{"compound": "M-DyTaO4", "system": "for T = 600 K", "method": "r²SCAN", "median free path (heat carriers) [nm]": 8.6, "median speed (heat carriers) [km/s]": 2.7, "median lifetime (heat carriers) [ps]": 3.1}
{"compound": "B-type Sc2O3", "space_group": "#12", "system": "for T = 300 K", "method": "r²SCAN", "median free path (heat carriers) [nm]": 15, "median speed (heat carriers) [km/s]": 4.4, "median lifetime (heat carriers) [ps]": 3.2}
{"compound": "CuMn(PO4)2", "space_group": "P21/m", "system": "at 600 K", "method": "r²SCAN+U", "median free path (heat carriers) [nm]": 3.2, "median speed (heat carriers) [km/s]": 2.6, "median lifetime (heat carriers) [ps]": 1.1}
{"compound": "TlRe3Se4Cl2", "space_group": "#2", "system": "for T = 600 K", "method": "r²SCAN+rVV10", "median free path (heat carriers) [nm]": 5.3, "median speed (heat carriers) [km/s]": 1.3, "median lifetime (heat carriers) [ps]": 4.3}
{"compound": "SrGa2S4 (strontium gallium sulfide)", "space_group": "#66", "system": "for T = 600 K", "method": "r²SCAN", "median free path (heat carriers) [nm]": 12, "median speed (heat carriers) [km/s]": 2.5, "median lifetime (heat carriers) [ps]": 4.9}
{"compound": "CrPSe3S", "space_group": "C2/m", "system": "at 600 K", "method": "r²SCAN+rVV10", "median free path (heat carriers) [nm]": 32, "median speed (heat carriers) [km/s]": 2.2, "median lifetime (heat carriers) [ps]": 13}
{"compound": "LaYGa2O6 (lanthanum yttrium gallium oxide)", "space_group": "#26", "system": "for T = 600 K", "method": "r²SCAN", "median free path (heat carriers) [nm]": 17, "median speed (heat carriers) [km/s]": 3.3, "median lifetime (heat carriers) [ps]": 4.5}
{"compound": "HgSbP", "space_group": "P3m1", "system": "at 300 K", "method": "r²SCAN+rVV10", "median free path (heat carriers) [nm]": 3.7, "median speed (heat carriers) [km/s]": 1.4, "median lifetime (heat carriers) [ps]": 3.7}
{"compound": "Fe3(BO3)F3", "space_group": "#176", "system": "for T = 300 K", "method": "r²SCAN+U", "median free path (heat carriers) [nm]": 33, "median speed (heat carriers) [km/s]": 2.8, "median lifetime (heat carriers) [ps]": 10}
{"compound": "MoFeSi (molybdenum iron silicide)", "space_group": "#216", "system": "for T = 300 K", "method": "r²SCAN", "median free path (heat carriers) [nm]": 63, "median speed (heat carriers) [km/s]": 3.8, "median lifetime (heat carriers) [ps]": 16}
{"compound": "BaCa(CO3)2", "space_group": "P21/m", "system": "at 300 K", "method": "r²SCAN", "median free path (heat carriers) [nm]": 8.5, "median speed (heat carriers) [km/s]": 2.3, "median lifetime (heat carriers) [ps]": 4.1}
{"compound": "Sr3Pt2O6", "space_group": "C2/c", "system": "at 300 K", "method": "r²SCAN", "median free path (heat carriers) [nm]": 29, "median speed (heat carriers) [km/s]": 2.4, "median lifetime (heat carriers) [ps]": 11}
{"compound": "ordered Mg0.75Zn0.25Se", "space_group": "#215", "system": "for T = 300 K", "method": "r²SCAN+rVV10", "median free path (heat carriers) [nm]": 130, "median speed (heat carriers) [km/s]": 2.4, "median lifetime (heat carriers) [ps]": 47}
{"compound": "AlIrF6 (aluminum iridium fluoride)", "space_group": "#148", "system": "for T = 300 K", "method": "r²SCAN", "median free path (heat carriers) [nm]": 56, "median speed (heat carriers) [km/s]": 3.7, "median lifetime (heat carriers) [ps]": 15}
{"compound": "CaMg2ZnF8 (calcium magnesium zinc fluoride)", "space_group": "#65", "system": "for T = 600 K", "method": "r²SCAN", "median free path (heat carriers) [nm]": 4.4, "median speed (heat carriers) [km/s]": 3.0, "median lifetime (heat carriers) [ps]": 1.3}
{"compound": "kesterite-type Cu2ZnSnS4", "system": "for T = 300 K", "method": "r²SCAN", "median free path (heat carriers) [nm]": 200, "median speed (heat carriers) [km/s]": 2.6, "median lifetime (heat carriers) [ps]": 80}
{"compound": "Bi2FePd3O8", "space_group": "P-1", "system": "at 600 K", "method": "r²SCAN+U", "median free path (heat carriers) [nm]": 13, "median speed (heat carriers) [km/s]": 2.2, "median lifetime (heat carriers) [ps]": 5.9}
{"compound": "CrAsTe", "space_group": "#29", "system": "for T = 300 K", "method": "r²SCAN", "median free path (heat carriers) [nm]": 130, "median speed (heat carriers) [km/s]": 2.4, "median lifetime (heat carriers) [ps]": 49}
{"compound": "CuScZrS4 (copper scandium zirconium sulfide)", "space_group": "#74", "system": "for T = 300 K", "method": "r²SCAN", "median free path (heat carriers) [nm]": 110, "median speed (heat carriers) [km/s]": 2.9, "median lifetime (heat carriers) [ps]": 28}
{"compound": "Sr3As2 (strontium arsenide)", "space_group": "#62", "system": "for T = 300 K", "method": "r²SCAN+rVV10", "median free path (heat carriers) [nm]": 13, "median speed (heat carriers) [km/s]": 2.0, "median lifetime (heat carriers) [ps]": 6.1}
{"compound": "SrGe2P2", "space_group": "#105", "system": "for T = 600 K", "method": "r²SCAN", "median free path (heat carriers) [nm]": 15, "median speed (heat carriers) [km/s]": 2.7, "median lifetime (heat carriers) [ps]": 4.0}
{"compound": "Sr2VS4 (strontium vanadium sulfide)", "space_group": "#34", "system": "for T = 300 K", "method": "r²SCAN+rVV10", "median free path (heat carriers) [nm]": 11, "median speed (heat carriers) [km/s]": 2.0, "median lifetime (heat carriers) [ps]": 4.6}
{"compound": "AgGaCr4Se8 (silver gallium chromium selenide)", "space_group": "#216", "system": "for T = 600 K", "method": "r²SCAN", "median free path (heat carriers) [nm]": 55, "median speed (heat carriers) [km/s]": 2.1, "median lifetime (heat carriers) [ps]": 17}
{"compound": "Na3LiWO5 (sodium lithium tungsten oxide)", "space_group": "#2", "system": "for T = 300 K", "method": "r²SCAN", "median free path (heat carriers) [nm]": 19, "median speed (heat carriers) [km/s]": 2.9, "median lifetime (heat carriers) [ps]": 6.4}
{"compound": "MnSbO4", "space_group": "#65", "system": "for T = 300 K", "method": "r²SCAN+U", "median free path (heat carriers) [nm]": 63, "median speed (heat carriers) [km/s]": 4.3, "median lifetime (heat carriers) [ps]": 15}
{"compound": "ordered Hf0.25Zr0.75O2", "space_group": "#121", "system": "for T = 300 K", "method": "r²SCAN", "median free path (heat carriers) [nm]": 1.6, "median speed (heat carriers) [km/s]": 3.5, "median lifetime (heat carriers) [ps]": 0.40}
{"compound": "CuPt-ordered GaAs0.5P0.5", "space_group": "#160", "system": "for T = 600 K", "method": "r²SCAN", "median free path (heat carriers) [nm]": 150, "median speed (heat carriers) [km/s]": 2.9, "median lifetime (heat carriers) [ps]": 49}
{"compound": "La2FeGaO6", "space_group": "P21/c", "system": "at 600 K", "method": "r²SCAN+U", "median free path (heat carriers) [nm]": 21, "median speed (heat carriers) [km/s]": 3.1, "median lifetime (heat carriers) [ps]": 5.7}
{"compound": "MgZnSe2", "space_group": "Pna21", "system": "at 300 K", "method": "r²SCAN+rVV10", "median free path (heat carriers) [nm]": 130, "median speed (heat carriers) [km/s]": 2.1, "median lifetime (heat carriers) [ps]": 64}
{"compound": "double perovskite Sr2CoUO6", "system": "for T = 600 K", "method": "r²SCAN+U", "median free path (heat carriers) [nm]": 8.5, "median speed (heat carriers) [km/s]": 2.7, "median lifetime (heat carriers) [ps]": 2.9}
{"compound": "chalcopyrite ZnSiSb2", "system": "for T = 600 K", "method": "r²SCAN+rVV10", "median free path (heat carriers) [nm]": 220, "median speed (heat carriers) [km/s]": 2.3, "median lifetime (heat carriers) [ps]": 88}
{"compound": "Ti3Ni4Bi2Sb2", "space_group": "I-42m", "system": "at 600 K", "method": "r²SCAN", "median free path (heat carriers) [nm]": 50, "median speed (heat carriers) [km/s]": 2.5, "median lifetime (heat carriers) [ps]": 21}